DFT results

G₀W₀@r2SCAN predicts that tetragonal hafnium(IV) silicate (HfSiO4) (I41/amd) has a calculated direct–fundamental quasiparticle gap difference (G₀W₀, electron–hole interaction neglected) of 0.37 eV.
G₀W₀@r2SCAN predicts that tetragonal NaAgF4 (I4/mcm) has a calculated direct–fundamental quasiparticle gap difference (G₀W₀, electron–hole interaction neglected) of 0.07 eV.
G₀W₀@r2SCAN gives orthorhombic C6H7O2N3 (P212121) a calculated direct–fundamental quasiparticle gap difference (G₀W₀, electron–hole interaction neglected) of 0.37 eV.
G₀W₀@r2SCAN gives delafossite CuAlO2 (R-3m) a calculated direct–fundamental quasiparticle gap difference (G₀W₀, electron–hole interaction neglected) of 0.11 eV.
G₀W₀@r2SCAN gives tetragonal Zn2SnS4 (I-42m) a calculated direct–fundamental quasiparticle gap difference (G₀W₀, electron–hole interaction neglected) of 0.00 eV.
G₀W₀@r2SCAN predicts that orthorhombic HgZn2S3 (Fdd2) has a calculated direct–fundamental quasiparticle gap difference (G₀W₀, electron–hole interaction neglected) of 0.00 eV.
G₀W₀@r2SCAN predicts that cubic K2NaYF6 has a calculated direct–fundamental quasiparticle gap difference (G₀W₀, electron–hole interaction neglected) of 0.00 eV.
G₀W₀@r2SCAN gives tetragonal Sr2TeF2 (I4/mmm) a calculated direct–fundamental quasiparticle gap difference (G₀W₀, electron–hole interaction neglected) of 0.39 eV.
G₀W₀@r2SCAN predicts that orthorhombic ZnAl2Se2S2 (Imma) has a calculated direct–fundamental quasiparticle gap difference (G₀W₀, electron–hole interaction neglected) of 0.12 eV.
G₀W₀@r2SCAN predicts that trigonal NaSnSbTe3 (P3m1) has a calculated direct–fundamental quasiparticle gap difference (G₀W₀, electron–hole interaction neglected) of 0.00 eV.
G₀W₀@r2SCAN predicts that rhombohedral Li2Ta4O11 (R-3c) has a calculated direct–fundamental quasiparticle gap difference (G₀W₀, electron–hole interaction neglected) of 0.14 eV.
G₀W₀@r2SCAN gives triclinic C15H14ON2 (P-1) a calculated direct–fundamental quasiparticle gap difference (G₀W₀, electron–hole interaction neglected) of 0.00 eV.